{"compound": "fluorinated monoclinic HfO2(-111), with 18.3 F per nm²", "system": "one impact of a neutral 15 eV Ar atom, incident along the normal, on a line that passes 1.14 Å from F 1.0 Å above the top and 1.30 Å from Hf 0.5 Å below the top, slab at 0 K, at the moment of the greatest force on the projectile", "method": "r2SCAN+rVV10 on r2SCAN geometries", "remark": "not checked against measurements; one trajectory, not a mean", "E_pot − E_pot(slab at rest, projectile at ∞) [eV]": 3.67}
{"compound": "the reaction CHCCHCCH* → CHCCHCC* + H* on Al/Co-terminated CoAl(110)", "method": "rev-vdW-DF2", "length of the breaking C-H bond in the transition state [Å]": 1.53, "abs(ν_imag) at the TS, rigid slab [cm^-1]": 828, "net charge on the adsorbate at the saddle point (Bader partitioning) [e]": -2.04, "ZPVE correction to the forward barrier height [eV]": -0.14}
{"compound": "H-passivated Si(111) surface with one H per top-layer Si", "system": "ordered monolayer of the alkyne C8H6 (Si-H* + R-C≡CH → Si-CH=CHR*, R = phenyl), 5.21 molecules per square nanometre, with 2 in the computational cell", "method": "rev-vdW-DF2", "average number of bonds to the surface [per molecule]": 1, "average C–Si bond length (molecule–surface) [Å]": 1.87}
{"compound": "the reaction CH3C(O)CC(CH)O* → CH2C(O)CC(CH)O* + H* on Ir(211)", "method": "rev-vdW-DF2", "length of the breaking C-H bond in the transition state [Å]": 1.37, "abs(ν_imag) at the TS, rigid slab [cm^-1]": 556, "net charge on the adsorbate at the saddle point (Bader partitioning) [e]": -0.88, "ZPVE correction to the forward barrier height [eV]": -0.13}
{"compound": "amorphous indium gallium zinc oxide with an atomic ratio of In:Ga:Zn = 2:3:1", "system": "O atom (bonded to 2 In and 1 Ga at 1.87 to 2.21 Å), defect-free, melt-quenched sample 2", "method": "HSE06 on r2SCAN geometries", "remark": "such values missed their lab check; a learned potential made the glass", "¹⁷O NMR quadrupolar coupling parameter C_Q [MHz]": 4.16}
{"compound": "aqueous conversion of [Zr(H2PO2)(OH)3(H2O)2] (distorted octahedral, singlet, ligand bound by 1 O) to [Zr(H2PO2)(OH)3(H2O)] (trigonal bipyramidal, singlet, ligand bound by 1 O)", "system": "balanced by liquid water; ligand, in any protonation state: hypophosphite", "method": "ωB97M-V/SMD//B3LYP-D4 with no outer waters", "remark": "not checked against measurements", "ΔG° at 25 °C [kJ/mol]": 25.4}
{"compound": "Be/F co-substituted rutile TiO2 (1 Ti-site Be and 2 O-site F per 16 f.u.)", "system": "lowest in energy of the arrangements tried, relaxed to σ_ij = 0, P1 space group, indexed on the ideal rutile cell with a ≤ b", "method": "DFT (PBEsol)", "remark": "the same calculation in PBEsol on the r2SCAN+rVV10 structure missed its lab check; the rutile cell is partly reconstructed; the rutile cell can't hold a distortion that may lower it", "optical dielectric constant ε_opt (E ∥ a)": 6.53, "ε_∞ along b": 6.66, "c-axis electronic dielectric constant": 7.58}
{"compound": "H2-adsorbed hydroxylated anatase TiO2 (001) surface, 4.7 terminal OH groups/nm²", "system": "molecularly adsorbed at 0.78 per nm²", "method": "r2SCAN+rVV10", "remark": "the real surface's reconstruction is left out", "deformation energy of the surface [eV]": 0.00, "deformation energy of the adsorbate [eV]": 0.00, "adsorbate-surface interaction energy relative to the deformed fragments [eV]": -0.08, "nonlocal vdW term of the adsorption energy [eV]": -0.04, "change in zero-point energy upon adsorption [eV]": 0.06, "harmonic wavenumber of the highest-frequency adsorbate mode [cm^-1]": 4365}
{"compound": "ZrCl4 on partially silylated alpha-cristobalite SiO2(101) with 2.4 OSiMe3 and 2.4 OH per nm²", "system": "molecularly adsorbed at 0.61 per nm²", "method": "r2SCAN+rVV10", "remark": "distant slab atoms move, so it may depend on the cell's size; one of several forms of this termination", "minimum Zr-O distance between adsorbate Zr and surface O [Å]": 2.31, "length of the shortest O-H···Cl H-bond, measured from the surface H atom to the acceptor [Å]": 2.35, "maximum change in Zr–Cl bond length upon adsorption [Å]": 0.098}
{"compound": "amorphous indium gallium zinc oxide with an atomic ratio of In:Ga:Zn = 3:1:2", "system": "Zn atom (bonded to 4 O; 3.98 Å from the defect) at an O vacancy (charge +2; the missing O was bonded to 1 In, 1 Ga and 2 Zn; nearest metals Zn at 2.0 Å, Zn at 2.3 Å, In at 2.6 Å, Ga at 2.6 Å and In at 3.3 Å)", "method": "r2SCAN meta-GGA", "remark": "such values missed their lab check; a learned potential made the glass", "nuclear quadrupole coupling constant C_Q of ⁶⁷Zn [MHz]": 19.3, "electric field gradient asymmetry parameter": 0.61}
{"compound": "antipolar orthorhombic (Pbca) Hf0.5Zr0.5O2 doped with 6.25 cat.% Al, charge-compensated by oxygen vacancies on 1.56% of the O sites", "system": "film constrained in plane to the (111) net of the polar phase, biaxially strained by 0%, own lowest-energy orientation, alloy modeled by one Hf15Zr15Al2O63 SQS", "method": "DFT-LDA", "remark": "not checked against measurements", "shortest edge length of the pseudo-cubic unit cell [Å]": 4.947, "pseudocubic lattice parameter b_pc, with a_pc ≤ b_pc ≤ c_pc [Å]": 5.008, "longest edge of the pseudocubic cell [Å]": 5.169}
{"compound": "β-Si3N4(0001) with 6.0 Si-H and 6.0 NH per nm²", "system": "recoil ejection of H from the surface, primary knock-on atom H in the topmost position, 1 H–Si bond to the slab, directed along the normal toward vacuum, 1.50 nm² cell, 0 K", "method": "r2SCAN meta-GGA", "pre-recoil H–Si bond distance between the kicked species and the surface [Å]": 1.48, "Bader partial charge on the recoil hydrogen atom before it is kicked [e]": -0.67, "avg. Bader charge (bonded Si neighbors, pre-kick) [e]": 2.97}
{"compound": "L12 ZrRh3", "space_group": "Pm-3m", "method": "DFT (PBEsol)", "remark": "not checked against measurements", "square of the Drude plasma energy, (ħω_p)² [eV²]": 37.5}
{"compound": "In2O3 (Ia-3) with Cl on 2.08% of the O sites (9.5×10²⁰ cm⁻³)", "system": "periodic array of neutral dopants, at the undoped r2SCAN lattice, no spin-orbit coupling", "method": "r2SCAN meta-GGA", "remark": "the same calculation in HSE06 missed its lab check", "Fermi energy E_F above the valence-band maximum (VBM) [eV]": 2.861, "blue shift of the absorption edge [eV]": 1.228, "electron optical mass [m_e]": 0.392, "unscreened plasma frequency [eV]": 1.83}
{"compound": "CH3CH_ads → CH3C_ads + H_ads on silicon-terminated Mo5Si3(110)", "method": "optB88-vdW//rev-vdW-DF2", "remark": "the same calculation in rev-vdW-DF2 missed its lab check", "E_TS − E_IS, with the adsorbed reactant as initial state [eV]": 0.61}
{"compound": "additional molybdenum atom in the amorphous GeO2 matrix", "system": "defect charge +3, energetically preferred site of each cell, arithmetic mean over cells", "method": "r2SCAN meta-GGA", "remark": "this method missed its lab check; a learned potential made the glass", "distance between Mo and the closest atom [Å]": 1.74}
{"compound": "bare (100) face of W", "system": "one impact of a neutral 25 eV He atom, incident along the normal, on a line that passes 1.27 Å from W at the top and 1.01 Å from W 1.5 Å below the top, slab at 0 K", "method": "r2SCAN molecular dynamics", "remark": "not checked against measurements; one trajectory, not a mean", "number of target bonds broken and not re-formed": 0.00}
{"compound": "gas-phase reaction e + Ru(CO)2(NH3) → CO⁺ + Ru(CO)(NH3) + 2e", "method": "B2GP-PLYP-D3(BJ)//ωB97X-D3(BJ)", "remark": "not checked against measurements", "thermochemical threshold at 0 K [eV]": 16.37}
{"compound": "underdense amorphous InGaZnO4 of density 4.75 g/cm³", "system": "Zn atom (bonded to 3 O and 1 H; to 4 O without the defect; 1.77 Å from the defect) at an O vacancy holding one H (charge -1; as H on metal; the missing O was bonded to 1 Ga and 3 Zn; nearest metals Ga at 1.7 Å, Zn at 1.8 Å, Zn at 2.1 Å, Ga at 3.7 Å and In at 3.7 Å)", "method": "r2SCAN meta-GGA", "remark": "such values missed their lab check; a learned potential made the glass; it may ionize in a larger cell; metals trap two of the electrons, and in HSE06 such forms are almost never as stable as charge +1", "nuclear quadrupole coupling constant C_Q of ⁶⁷Zn [MHz]": -20.1, "electric field gradient asymmetry parameter": 0.87}
{"compound": "AlH(acac) fragment on mixed-terminated (Al/Rh) RhAl(110)", "system": "acac: acetylacetonate", "method": "RPBE//rev-vdW-DF2", "remark": "the same calculation in rev-vdW-DF2 missed its lab check", "ΔE_form (ref. Al(s), CH4(g), H2O(g), H2(g)) [eV]": 3.21}
{"compound": "Rh vacancy on the Si-terminated (011) surface of MnP-type RhSi", "system": "ideal bulk truncation, energetically most favorable termination", "method": "RPBE + transition-state theory with r2SCAN vibrations", "remark": "the same calculation in r2SCAN missed its lab check on pure metals' adatoms; a lower path may exist", "log10 of the in-plane defect diffusivity perpendicular to [100] in cm²/s at 300 °C": -17.4, "log10(δD_s / cm³ s⁻¹) at 100 °C across [100], stoichiometric crystal": -51.5, "log10(δD_s / cm³ s⁻¹) at 300 °C across [100], stoichiometric crystal": -36.3, "log10(δD_s / cm³ s⁻¹) at 400 °C across [100], stoichiometric crystal": -32.1}
{"compound": "NbN", "space_group": "P-6m2", "system": "vacancy-assisted Cu migration, replacing nitrogen, with a nitrogen-site vacancy as its partner", "method": "PBEsol on r2SCAN geometries", "remark": "not checked against measurements; activation energies built on it missed their lab check", "migration energy in the (001) plane [eV]": 2.55, "upper bound on the migration barrier for three-dimensional diffusion [eV]": 5.21, "maximum saddle-point energy of the dopant-moving jumps, with the lowest dopant–vacancy pair as zero [eV]": 0.68}
{"compound": "substitutional Y_Hf defect at the (100) 180° domain wall of Pca2_1 HfO2", "system": "defect of charge -1 at (0.5, 0, 0.5) in paraelectric parent coordinates, one per 51 Å² of wall, tetragonal pattern unreversed, polar layers unshifted, oxygen staying within its cation tetrahedron as the wall advances", "method": "r2SCAN on r2SCAN+rVV10 geometries", "remark": "not checked against measurements; depends on the cell's width", "energy barrier for moving the defect-free domain wall over the same wall area [eV]": 0.321}
{"compound": "the gas-phase dissociative electron attachment e⁻ + SiFBrI → SiFBr + I⁻", "method": "B2GP-PLYP-D3(BJ)//ωB97X-D3(BJ)", "remark": "not checked against measurements", "thermochemical threshold at 0 K [eV]": -1.54}